Calculated properties

Fe2CoNi in Pmmm; PET-OMat-S (machine-learned potential); bulk modulus 148 GPa
Pb3Si2GeC6 in P31m; PET-MAD-S 1.6+D3(BJ) (machine-learned potential); bulk modulus 129 GPa